Simulation summary

Compound, Symmetry, Case, Theory, Conduction band minimum below the vacuum level [eV], measured
ZnS, R3m, "(11-20) surface, 3.8 Å film", PBEsol+D3(BJ), 2.64, "ZnS (zincblende, F-43m): electron affinity = 3.9 eV"